* Co5Ir3 (space group C2/c, No. 15), neutral vacant Co site, 8f position, fractional coordinates 0.25, 0.04, 0.74, cobalt-rich environment: r²SCAN formation energy 1.80 eV
* LaCo2AsN (space group Cmcm, No. 63), neutral vacant La site, La-rich regime: r²SCAN formation energy 4.62 eV
* C2H6BaN8O4 (space group C2/c, No. 15), neutral vacant H site, 8f position, fractional coordinates 0.24, 0.43, 0.59, hydrogen-rich environment: r2SCAN+rVV10 formation energy 2.71 eV
* CrVO4-type TiPO4 (space group Cmcm, No. 63), neutral vacant O site, 8f position, fractional coordinates 0, 0.24, 0.05, oxygen-rich environment: r2SCAN+U formation energy 4.95 eV
* CdInPS (space group R3m, No. 160), neutral vacant Cd site, Cd-rich regime: r2SCAN+rVV10 formation energy 3.47 eV
* Ba6Sr2Mg (space group C2/m, No. 12), neutral vacant Sr site, Sr-rich regime: r²SCAN (remark: ends as Mg on Sr's site beside a vacancy of Mg) formation energy 0.71 eV
* CaLu2O4 (space group Pnma), neutral O vacancy, site 4c at 0.37 0.25 0.52, O-rich: r²SCAN formation energy 7.01 eV
* ordered CdTe0.875Se0.125 (space group F-43m, No. 216), neutral vacant Te site, 4a site (0, 0, 0), Te-rich conditions: r2SCAN+rVV10 formation energy 2.67 eV
* ordered LiTa0.75Nb0.25O3 (space group R3, No. 146), neutral vacant O site, 9b lattice site, (x, y, z) = (0.05, 0.34, 0.61), O-rich chemical potential limit: r²SCAN formation energy 6.65 eV
* Cu3Sn (space group P6_3/mmc, No. 194), neutral vacant Cu site, Cu-rich regime: r²SCAN formation energy 0.35 eV
* EuMgH4 (space group Cmc2_1, No. 36), neutral vacant Mg site, Mg-rich regime: r²SCAN formation energy 1.49 eV
* cubic Sc2O3 (space group Ia-3), neutral O vacancy, O-rich: r²SCAN formation energy 6.99 eV
* Co2PdTa4Se12 (space group C2/m), neutral Co vacancy, Co-rich: r2SCAN+rVV10 formation energy 2.01 eV
* Mg2CrTaN4 (space group P2/m, No. 10), neutral vacant Mg site, 1e site (0.5, 0.5, 0), under Mg-rich conditions: r²SCAN formation energy 4.32 eV
* Gd2Si2O7 (space group Pnma, No. 62), neutral vacant O site, O-rich growth conditions, 4c site at fractional coordinates (0.08, 0.25, 0.44): r²SCAN formation energy 5.93 eV
* WAl5 (space group P6_322, No. 182), neutral vacant Al site, 6g site at (0.66, 0, 0), under Al-rich conditions: r²SCAN formation energy 1.81 eV
* Mg2Mn3ScS8 (space group C2/m, No. 12), neutral vacant Mg site, Mg-rich regime: r²SCAN formation energy 3.66 eV
* Ag2Cr2TiSe6 (space group P-31m), neutral Se vacancy, Se-rich: r²SCAN formation energy 2.36 eV
* Bi-II, neutral Bi vacancy, Bi-rich regime: r2SCAN+rVV10 formation energy 0.70 eV; vs measured: Bi (rhombohedral, R-3m): vacancy formation energy 0.35 eV
* Fe6AlSi (space group P4/mmm), neutral Al vacancy, Al-rich: r²SCAN formation energy 2.78 eV
* reidite (ZrSiO4), neutral vacant O site, O-rich regime: r²SCAN formation energy 6.17 eV
* Sr3Ag2Zn9 (space group Immm), neutral Sr vacancy, site 2a at 0 0 0, Sr-rich: r²SCAN formation energy 2.18 eV
* BiGa2Al(BO3)4 (space group C2, No. 5), neutral vacant Al site, Al-rich regime: r²SCAN formation energy 13.42 eV
* β′-MoO3, neutral vacant Mo site, 4e site (0.46, 0.53, 0.71), under Mo-rich conditions: r²SCAN formation energy 11.49 eV